Calculated properties

Crystal	Symmetry	Method	Elastic constant C44 [GPa]	Poisson's ratio (Hill average)	Longitudinal speed of sound in a polycrystal [km/s]	Transverse speed of sound in a polycrystal [km/s]	Elastic Debye temperature [K]
PtAl4Ga	P4/mmm	MACE-MPA-0 (machine-learned potential)	54.93	0.300	5.098	2.724	346.4